Crystal  Method  Remark  Result
orthorhombic barium metaplumbate (001) grown on cubic barium stannate (110)  r2SCAN+rVV10 with HSE06 band edges  -  valence band step from BaSnO<sub>3</sub> to BaPbO<sub>3</sub> 0.439 eV; conduction band step from BaSnO<sub>3</sub> to BaPbO<sub>3</sub> -1.63 eV
orthorhombic zirconia(100) grown on tetragonal barium hydride bromide (001)  r2SCAN+rVV10 with HSE06 band edges  -  valence band step from BaHBr to ZrO<sub>2</sub> -1.94 eV; conduction band step from BaHBr to ZrO<sub>2</sub> -0.515 eV
P-42m AgIn5Se8(001) on F-43m AlAs(110)  r2SCAN+rVV10 with HSE06 band edges  -  valence band step from AlAs to AgIn<sub>5</sub>Se<sub>8</sub> 0.271 eV; conduction band step from AlAs to AgIn<sub>5</sub>Se<sub>8</sub> -0.528 eV
tetragonal zinc antimonate (101) grown on rhombohedral MgPdF<sub>6</sub>(01-12)  r2SCAN+rVV10 with HSE06 band edges  -  valence band step from MgPdF<sub>6</sub> to ZnSb<sub>2</sub>O<sub>6</sub> 1.45 eV; conduction band step from MgPdF<sub>6</sub> to ZnSb<sub>2</sub>O<sub>6</sub> 0.0303 eV
tetragonal calcium peroxide (001) grown on monoclinic bismuth vanadate (010)  r2SCAN+rVV10 with HSE06 band edges  -  valence band step from BiVO<sub>4</sub> to CaO<sub>2</sub> 1.05 eV; conduction band step from BiVO<sub>4</sub> to CaO<sub>2</sub> 3.02 eV
rhombohedral silver indium oxide (01-12) grown on cubic strontium titanate (110)  r2SCAN+rVV10 with HSE06 band edges  -  valence band step from SrTiO<sub>3</sub> to AgInO<sub>2</sub> 0.917 eV; conduction band step from SrTiO<sub>3</sub> to AgInO<sub>2</sub> -0.801 eV
cubic aluminum arsenide (100) grown on trigonal tellurium(10-10)  r2SCAN+rVV10 with HSE06 band edges  -  valence band step from Te to AlAs -0.927 eV; conduction band step from Te to AlAs 0.641 eV
rhombohedral silver indium oxide (01-12) grown on tetragonal tellurium dioxide (101)  r2SCAN+rVV10 with HSE06 band edges  -  valence band step from TeO<sub>2</sub> to AgInO<sub>2</sub> 1.29 eV; conduction band step from TeO<sub>2</sub> to AgInO<sub>2</sub> -1.22 eV
tetragonal Cs<sub>2</sub>HgO<sub>2</sub>(110) grown on monoclinic lanthanum oxyorthosilicate (10-1)  r2SCAN+rVV10 with HSE06 band edges  -  valence band step from La<sub>2</sub>SiO<sub>5</sub> to Cs<sub>2</sub>HgO<sub>2</sub> 0.965 eV; conduction band step from La<sub>2</sub>SiO<sub>5</sub> to Cs<sub>2</sub>HgO<sub>2</sub> -1.87 eV
cubic zinc telluride (110) grown on monoclinic SrBi<sub>2</sub>O<sub>4</sub>(100), coincidence cell 2  r2SCAN+rVV10 with HSE06 band edges  -  valence band step from SrBi<sub>2</sub>O<sub>4</sub> to ZnTe 1.25 eV; conduction band step from SrBi<sub>2</sub>O<sub>4</sub> to ZnTe -0.249 eV
Pmn21 Ag3PS4(100) on Fm-3m MgO(100)  r2SCAN+rVV10 with HSE06 band edges  -  valence band step from MgO to Ag<sub>3</sub>PS<sub>4</sub> 0.990 eV; conduction band step from MgO to Ag<sub>3</sub>PS<sub>4</sub> -3.41 eV
trigonal praseodymium(III) oxide (0001) grown on cubic boron phosphide (111)B  r2SCAN+rVV10 with HSE06 band edges  4f levels left out  valence band step from BP to Pr<sub>2</sub>O<sub>3</sub> -2.65 eV; conduction band step from BP to Pr<sub>2</sub>O<sub>3</sub> 0.593 eV
tetragonal bismuth oxyselenide (112) grown on orthorhombic potassium cuprate(III) (010)  r2SCAN+rVV10 with HSE06 band edges  -  valence band step from KCuO<sub>2</sub> to Bi<sub>2</sub>O<sub>2</sub>Se 1.39 eV; conduction band step from KCuO<sub>2</sub> to Bi<sub>2</sub>O<sub>2</sub>Se -0.606 eV
rhombohedral thallium bismuth sulfide (0001) grown on cubic rubidium hexachlorotellurate (111)  r2SCAN+rVV10 with HSE06 band edges  -  valence band step from Rb<sub>2</sub>TeCl<sub>6</sub> to TlBiS<sub>2</sub> 2.38 eV; conduction band step from Rb<sub>2</sub>TeCl<sub>6</sub> to TlBiS<sub>2</sub> -0.296 eV
rhombohedral AgScO<sub>2</sub>(01-12) grown on cubic calcium fluoride (111), coincidence cell 3  r2SCAN+rVV10 with HSE06 band edges  -  valence band step from CaF<sub>2</sub> to AgScO<sub>2</sub> 4.02 eV; conduction band step from CaF<sub>2</sub> to AgScO<sub>2</sub> -1.95 eV
rhombohedral NaRhO<sub>2</sub>(0001) grown on hexagonal molybdenum ditelluride (0001)  r2SCAN+rVV10 with HSE06 band edges  -  valence band step from MoTe<sub>2</sub> to NaRhO<sub>2</sub> -0.229 eV; conduction band step from MoTe<sub>2</sub> to NaRhO<sub>2</sub> 1.81 eV